DFT results

crystal & space group & method & result \\
\hline
TaNbAs2 & Imm2 & r2SCAN & elastic constant (C44) 95.3 GPa; elastic constant (C55) 97.2 GPa; elastic constant (C66) 178 GPa \\
NbCuSn & Pnma & r2SCAN & electrons per atom (filled shells, Sn 5p) 3.0; band centre from the Fermi level (filled shells, Sn 5p) -3.82 eV \\